- gaseous SiH2(OEt), name: ethoxodihydridosilicon: ωB97M-V without VV10//ωB97X-D3(BJ) electric dipole moment 1.32 D
- isolated neutral Br–Os atom pair, lowest electronic state located, positive if the negative end points away from Os: scalar-relativistic r²SCAN dipole at 0.35 Å internuclear separation -2.33 D, dipole at 0.4 Å internuclear separation -0.93 D, dipole at 0.45 Å internuclear separation -1.32 D, dipole at 0.5 Å internuclear separation -3.73 D, dipole at 0.6 Å internuclear separation -3.06 D, dipole at 0.7 Å internuclear separation -2.51 D
- gaseous Ga2(C4H10N2O2)(iPr)4 (C4H10N2O2 has SMILES CN([O-])CCN(C)[O-]), from the crystal with space group P-1, 2 formula units per primitive cell: rev-vdW-DF2 electric dipole moment 4.21 D, average gallium–oxygen bond length 1.941 Å, average gallium–carbon bond length 1.999 Å, average gallium–nitrogen bond length 2.109 Å
- gaseous Ru(C2H5)2CpI(CO): ωB97X-D3(BJ) electric dipole moment 5.62 D